Within r2SCAN+rVV10, Al2 Mg1 Se3 Te1 (R3m) is found to have a net magnetic moment of 0.00 μB per atom.
Al2 Ga1 Mo1 Te6 (C2/m) was studied in r2SCAN+rVV10, where its net magnetic moment equals 0.00 μB per atom.
Within r2SCANh, NaGaS2 (I-42d) is found to have a net magnetic moment of 0.00 μB per atom.
Cu3 Ru1 Si3 (P-3m1) was studied in r2SCAN meta-GGA, where its net magnetic moment equals 0.00 μB per atom.
N2 Ti1 Zr5 (C2) was studied in r2SCAN meta-GGA, where its net magnetic moment equals 0.00 μB per atom.
Ba4 Be4 Si19 (I-43m) was studied in r2SCAN meta-GGA, where its net magnetic moment equals 0.00 μB per atom.
Ca2AlAsO6 (P21/c) was studied in r2SCAN meta-GGA, where its net magnetic moment equals 0.00 μB per atom.
Mo1 O5 Si1 (P2<sub>1</sub>) was studied in r2SCAN+rVV10, where its net magnetic moment equals 0.00 μB per atom.